Computed values

R-3c Fe2O3(01-12) on P63/mmc CuAlO2(11-20) by r²SCAN+rVV10 → interface separation energy 1.75 J/m^2, closest atomic contact across the interface 1.78 angstrom, interface dipole 0.35 eV